Relaxed structures from a DFT study of Si3Ge (P-4m2) with O on 2.08% of the Si sites (7.5×10²⁰ cm⁻³); ordered alloy, periodic array of neutral dopants, site beside 2 Si and 2 Ge, at the undoped r2SCAN lattice

They can include metastable forms, forms that only their symmetry keeps from distorting, and reference structures, such as a clean host or a free molecule. Many lattices were held, and may come from another functional.

A doped cell (16 Ge, 1 O and 47 Si atoms), relaxed in r2SCAN on the undoped crystal's lattice:
64
Lattice="0 0 -10.9852 7.7711 7.7711 5.4926 7.7711 -7.7711 -5.4926" pbc="T T T"
Si 5.936 -5.828 -14.022
Si 9.706 -5.828 -13.805
Si 5.898 -3.956 -12.501
Si 9.747 -3.93 -12.428
Ge 3.941 -3.916 -11.053
Ge 7.796 -3.898 -11.024
Ge 3.896 0.016 -10.956
Ge 7.766 -0.007 -10.975
Ge 11.602 -0.013 -10.973
Si 7.77 -5.828 -9.592
Si 3.909 -1.974 -9.61
Si 7.77 -1.971 -9.588
Si 11.634 -1.964 -9.553
Si 7.781 1.943 -9.58
Si 11.616 1.943 -9.595
Si 3.91 1.943 -9.534
Si 9.711 -5.828 -8.235
Si 5.839 -1.96 -8.229
Si 9.678 -1.986 -8.19
Si 1.962 -1.929 -8.247
Si 13.59 -1.945 -8.224
Si 5.86 1.943 -8.219
Si 9.704 1.943 -8.227
Si 13.669 0.07 -7.009
Si 5.786 -3.913 -6.872
Si 1.976 0.044 -6.935
Si 5.84 -0.012 -6.887
Si 9.72 -0.012 -6.895
Si 5.84 3.897 -6.887
Si 9.72 3.897 -6.895
Si 9.679 -3.954 -6.808
Ge 11.712 0.031 -5.561
Ge 0.024 0.012 -5.532
Ge 3.889 0.003 -5.49
Ge 7.784 -0.042 -5.486
Ge 3.889 3.883 -5.49
Ge 7.784 3.928 -5.486
Ge 7.681 -7.632 -5.399
Ge 7.681 -4.024 -5.399
O 7.058 -5.828 -4.365
Si 7.764 -2.008 -4.054
Si 3.863 -1.922 -4.061
Si 11.68 -1.912 -4.118
Si 3.891 1.943 -4.083
Si 7.768 1.943 -4.088
Si 11.654 1.943 -4.121
Si 7.764 5.893 -4.054
Si 9.733 -1.957 -2.755
Si 9.714 1.943 -2.755
Si 13.579 1.943 -2.758
Si 1.907 -1.899 -2.697
Si 5.819 -1.94 -2.731
Si 13.61 -1.926 -2.736
Si 5.831 1.943 -2.735
Si 5.821 0 -1.391
Si 9.689 -0.012 -1.419
Si 13.557 0.027 -1.379
Si 5.821 3.886 -1.391
Si 9.689 3.898 -1.419
Si 1.908 0.069 -1.315
Ge 3.896 3.869 0.03
Ge 7.766 3.893 0.01
Ge 11.602 3.899 0.012
Si 7.77 5.856 1.397

A doped cell (16 Ge, 1 O and 47 Si atoms), relaxed in r2SCAN on the undoped crystal's lattice:
64
Lattice="0 0 -10.9852 7.7711 7.7711 5.4926 7.7711 -7.7711 -5.4926" pbc="T T T"
O 7.773 -5.819 -14.017
Si 6.13 -5.825 -13.605
Si 9.415 -5.825 -13.605
Si 5.843 -3.856 -12.35
Si 9.702 -3.856 -12.35
Ge 7.772 -3.845 -10.942
Si 7.772 -5.825 -9.586
Si 3.878 -1.93 -9.587
Si 7.772 -1.911 -9.561
Si 11.666 -1.93 -9.587
Si 3.676 1.945 -9.557
Si 7.772 1.945 -9.57
Si 11.869 1.946 -9.557
Si 5.743 1.945 -8.254
Si 9.801 1.945 -8.255
Si 1.934 -1.934 -8.242
Si 5.824 -1.927 -8.244
Si 9.72 -1.927 -8.244
Si 5.827 -3.894 -6.928
Si 9.718 -3.894 -6.929
Si 1.929 -0.024 -6.858
Si 5.82 0.005 -6.901
Si 9.724 0.005 -6.902
Si 13.615 -0.024 -6.859
Si 5.821 3.885 -6.902
Si 9.724 3.884 -6.901
Ge 7.773 -7.582 -5.566
Ge 7.773 -4.072 -5.565
Ge 3.909 -3.899 -5.496
Ge 11.635 -3.898 -5.496
Ge 3.894 0 -5.492
Ge 7.772 -0.039 -5.506
Ge 11.65 -0.001 -5.491
Ge 3.896 3.891 -5.491
Ge 7.772 3.929 -5.504
Ge 11.649 3.891 -5.491
Si 7.772 -2.066 -4.118
Si 3.896 -1.951 -4.095
Si 11.649 -1.951 -4.095
Si 3.901 1.945 -4.106
Si 7.772 1.944 -4.096
Si 11.644 1.945 -4.106
Si 7.772 5.956 -4.117
Si 1.965 1.945 -2.782
Si 5.833 1.945 -2.751
Si 9.712 1.944 -2.751
Si 13.58 1.945 -2.782
Si 5.84 -1.946 -2.75
Si 9.705 -1.946 -2.75
Si 5.839 5.837 -2.749
Si 1.947 0.012 -1.437
Si 5.827 0.008 -1.401
Si 9.718 0.008 -1.4
Si 13.598 0.012 -1.436
Si 5.827 3.881 -1.401
Si 9.717 3.881 -1.401
Ge 3.863 0.017 -0.003
Ge 7.772 0.012 -0.001
Ge 11.682 0.018 -0.003
Ge 7.772 3.876 -0.001
Ge 7.772 7.737 0.044
Si 7.772 5.801 1.424
Si 5.824 5.817 2.74
Si 9.72 5.816 2.74
